First-principles data

We ran r²SCAN on orthorhombic CaRuRh2B2 (Cmmm) and found that its density is 7.83 g/cm^3, its signed distance to the hull of all other phases (positive above) is 5 meV per atom, its crystal binding energy relative to isolated atoms is 5.85 eV atom⁻¹ and its electronic DOS g(E_F) is 0.23 per eV per atom.
When GdW3(CN)N4 (Cm) is calculated with r²SCAN, the density is 9.78 g/cm^3, the signed distance to the hull of all other phases (positive above) is 338 meV per atom, the crystal binding energy relative to isolated atoms is 6.44 eV atom⁻¹ and the electronic DOS g(E_F) is 0.09 per eV per atom.
When cubic LuCrF6 (Fm-3m) is calculated with r²SCAN+U, the density is 4.32 g/cm^3 and the signed distance to the hull of all other phases (positive above) is 35 meV per atom.
When monoclinic K3CuF5 (C2/c) is calculated with r²SCAN, the density is 3.14 g/cm^3, the signed distance to the hull of all other phases (positive above) is 74 meV per atom and the crystal binding energy relative to isolated atoms is 3.77 eV atom⁻¹.
When hexagonal UPdAs (P63/mmc) is calculated with r²SCAN, the density is 10.95 g/cm^3, the signed distance to the hull of all other phases (positive above) is 15 meV per atom, the crystal binding energy relative to isolated atoms is 5.04 eV atom⁻¹ and the electronic DOS g(E_F) is 0.22 per eV per atom.
When monoclinic YO(OH) (P21/m) is calculated with r²SCAN+rVV10, the density is 4.63 g/cm^3, the signed distance to the hull of all other phases (positive above) is -26 meV per atom and the crystal binding energy relative to isolated atoms is 6.01 eV atom⁻¹.
We ran GGA-PBE on orthorhombic InCl and found that its density is 3.67 g/cm^3, its signed distance to the hull of all other phases (positive above) is 27 meV per atom and its crystal binding energy relative to isolated atoms is 2.71 eV atom⁻¹. As measured, InCl (P213) has a density of 4180 kg/m³ (298 K) and a cohesive energy of 2.95 eV per atom.
When RbCdICl2 (P4/mbm) is calculated with r²SCAN, the density is 4.15 g/cm^3, the signed distance to the hull of all other phases (positive above) is 46 meV per atom and the crystal binding energy relative to isolated atoms is 2.65 eV atom⁻¹.
We ran r²SCAN on Ra4Pa2O9 (P21/c) (no spin) and found that its density is 8.65 g/cm^3 and its crystal binding energy relative to isolated atoms is 6.33 eV atom⁻¹.
We ran r²SCAN on tetragonal Bi3ThO4F5 (P4) and found that its density is 8.75 g/cm^3, its signed distance to the hull of all other phases (positive above) is 57 meV per atom and its crystal binding energy relative to isolated atoms is 4.83 eV atom⁻¹.
When orthorhombic Sr2Fe3O6Br (Fmm2) is calculated with r²SCAN, the density is 3.83 g/cm^3 and the crystal binding energy relative to isolated atoms is 5.18 eV atom⁻¹.
When orthorhombic Rb2Mn3S4 (Ibam) is calculated with r²SCAN, the density is 3.47 g/cm^3, the signed distance to the hull of all other phases (positive above) is -77 meV per atom and the crystal binding energy relative to isolated atoms is 3.87 eV atom⁻¹. In experiments on it, the density is 3.42 g/cm³ (orthorhombic, Cs2Mn3S4 type, single crystal, X-ray).
When rhombohedral CaSiF6 (R-3) is calculated with r²SCAN, the density is 2.80 g/cm^3, the signed distance to the hull of all other phases (positive above) is -65 meV per atom and the crystal binding energy relative to isolated atoms is 5.27 eV atom⁻¹. As measured, CaSiF6 (phase not stated) has a density of 2.66 g/cm³ (291 K).
We ran r²SCAN+rVV10 on Ruddlesden–Popper Cs2PbI2Cl2 and found that its density is 4.42 g/cm^3, its signed distance to the hull of all other phases (positive above) is -7 meV per atom and its crystal binding energy relative to isolated atoms is 3.14 eV atom⁻¹.
We ran r²SCAN on hexagonal LiLuGa4 (P-6m2) and found that its density is 7.15 g/cm^3, its signed distance to the hull of all other phases (positive above) is -62 meV per atom, its crystal binding energy relative to isolated atoms is 3.40 eV atom⁻¹ and its electronic DOS g(E_F) is 0.09 per eV per atom.
When full-Heusler Fe2NbAl (Fm-3m) is calculated with r²SCAN, the density is 7.58 g/cm^3, the signed distance to the hull of all other phases (positive above) is 17 meV per atom and the crystal binding energy relative to isolated atoms is 5.06 eV atom⁻¹.
When CaF2 (I4/mmm) is calculated with GGA-PBE, the density is 3.49 g/cm^3, the signed distance to the hull of all other phases (positive above) is 399 meV per atom and the crystal binding energy relative to isolated atoms is 4.93 eV atom⁻¹. Measurements on CaF2 (CaF2 type, Fm-3m) find a density of 3.18 g/cm³. Measurements on CaF2 (Fm-3m) find a cohesive energy of 5.36 eV per atom (heats of formation).
When rhombohedral ErBr3 (R-3) is calculated with vdW-DF3-opt2, the density is 5.15 g/cm^3. When it is measured, the density is 4.93 g/cm³ (FeCl3 type).
When orthorhombic HgPt(CN)2 (Pmn21) is calculated with r²SCAN+rVV10, the density is 7.68 g/cm^3, the signed distance to the hull of all other phases (positive above) is 448 meV per atom and the crystal binding energy relative to isolated atoms is 4.91 eV atom⁻¹.
We ran r²SCAN+rVV10 on orthorhombic W3Se2S4 (Cmcm) and found that its density is 8.13 g/cm^3, its signed distance to the hull of all other phases (positive above) is 0 meV per atom and its crystal binding energy relative to isolated atoms is 5.58 eV atom⁻¹.
We ran r²SCAN on trigonal Co2BeGe2 (P-3m1) and found that its density is 7.54 g/cm^3, its signed distance to the hull of all other phases (positive above) is 82 meV per atom, its crystal binding energy relative to isolated atoms is 4.27 eV atom⁻¹ and its electronic DOS g(E_F) is 0.52 per eV per atom.
When Zr5TiO2 (Pmmm) is calculated with r²SCAN, the density is 6.52 g/cm^3, the signed distance to the hull of all other phases (positive above) is 25 meV per atom, the crystal binding energy relative to isolated atoms is 6.36 eV atom⁻¹ and the electronic DOS g(E_F) is 0.49 per eV per atom.
When monoclinic LiNi2FeO4 (P2/c) is calculated with r²SCAN+U, the density is 5.60 g/cm^3 and the signed distance to the hull of all other phases (positive above) is 5 meV per atom.
We ran optB86b-vdW on hexagonal Tl2ThF6 (P-62m) and found that its density is 7.96 g/cm^3 and its signed distance to the hull of all other phases (positive above) is -2 meV per atom.
We ran r²SCAN on hexagonal Hf9Os4Si (P63/mmc) and found that its density is 14.95 g/cm^3, its crystal binding energy relative to isolated atoms is 7.25 eV atom⁻¹ and its electronic DOS g(E_F) is 0.461 per eV per atom.
When rhombohedral Ba2Fe6O11 (R3) is calculated with r²SCAN+U, the density is 4.80 g/cm^3 and the signed distance to the hull of all other phases (positive above) is 6 meV per atom.
We ran r²SCAN on tetragonal Ac2Ti2As2O3 (I4/mmm) and found that its density is 7.34 g/cm^3, its crystal binding energy relative to isolated atoms is 5.99 eV atom⁻¹ and its electronic DOS g(E_F) is 0.208 per eV per atom.
We ran r²SCAN+U on orthorhombic MnWF5 (Amm2) and found that its density is 4.77 g/cm^3.
When monoclinic AgMnCl4 (P21/c) is calculated with r²SCAN+U+rVV10, the density is 3.77 g/cm^3 and the electronic DOS g(E_F) is 0.347 per eV per atom.
When tetragonal UPd2Ge2 (I4/mmm) is calculated with r²SCAN, the density is 10.69 g/cm^3, the crystal binding energy relative to isolated atoms is 4.88 eV atom⁻¹ and the electronic DOS g(E_F) is 0.661 per eV per atom.
We ran r²SCAN on orthorhombic YMnCo4 (Cmmm) and found that its density is 7.25 g/cm^3, its crystal binding energy relative to isolated atoms is 4.49 eV atom⁻¹ and its electronic DOS g(E_F) is 0.77 per eV per atom.
When Gd3SnC (Pm-3m) is calculated with r²SCAN, the density is 8.27 g/cm^3, the signed distance to the hull of all other phases (positive above) is -73 meV per atom, the crystal binding energy relative to isolated atoms is 5.27 eV atom⁻¹ and the electronic DOS g(E_F) is 0.30 per eV per atom.